{"compound": "borophosphosilicate glass with a 3:2:14 molar ratio of boron to phosphorus to silicon (model composition Si28B6P4O75)", "system": "reaction B-O + HCl → B-Cl + H-O of one molecule with one B-O bond, in the product formed at one bond taken as typical, 1.35 Å long, attacked B 3-fold coordinated by O, leaving O attached to 1 B and 1 Si at 142° from the bond", "method": "r2SCAN+rVV10", "remark": "the glass is a bond-switching model", "distance of the departing oxygen atom from the attacked boron atom [angstrom]": 2.61, "separation between the B under attack and the incoming molecule's Cl [angstrom]": 1.76, "distance between the attacking molecule's chlorine and the transferring hydrogen [angstrom]": 3.76, "d(O_leaving–H_transferred) [angstrom]": 0.97}
{"compound": "BSG (Si30B8O72, B:Si = 4:15)", "system": "reaction B-O + HF → B-F + H-O of one molecule with one B-O bond, at one 1.37 Å bond picked for a low transition state, with the attacked B bonded to 3 O, and the leaving O to 1 B and 1 Si at an angle of 124° to the bond, with the molecule beside it, before it reacts", "method": "r2SCAN+rVV10", "remark": "the glass is a bond-switching model", "distance of the departing oxygen atom from the attacked boron atom [angstrom]": 1.38, "separation between the B under attack and the incoming molecule's F [angstrom]": 2.77, "distance between the attacking molecule's fluorine and the transferring hydrogen [angstrom]": 0.95, "d(O_leaving–H_transferred) [angstrom]": 2.92}